Formula	Symmetry	System	Theory	Remark	Result
YBiSe3	#11	V_Se center, site 2e at 0.75 0.25 -0.02	HSE06	further charges may be stable	ε(2+/0) − E_v 0.82 eV; E_c − ε(2+/0) 1.10 eV; ε(0/2-) − E_v 1.36 eV; E_c − ε(0/2-) 0.56 eV
wurtzite AlN	#186	Be_Al–S_N	HSE06	-	complex binding energy for p-type limit, E_F = E_v (> 0 is attractive) 0.77 eV; complex binding energy for E_F = E_v + E_g/2 (> 0 is attractive) 1.48 eV; complex binding energy for n-type limit, E_F = E_c (> 0 is attractive) 1.17 eV; complex binding energy for neutral pair from neutral constituents (> 0 is attractive) 5.76 eV
stibioclaudetite (SbAsO3)	#14	Se_As center	DD-RSH-CAM	-	ε(+/-) − E_v 3.34 eV; E_c − ε(+/-) 2.04 eV; ε(-/3-) − E_v 4.20 eV; E_c − ε(-/3-) 1.18 eV
HfO2	#29	La_Hf–Si_Hf	r2SCAN	some electrons of La_Hf–Si_Hf(-3) may be the host's own	ε(-/3-) − E_v 4.52 eV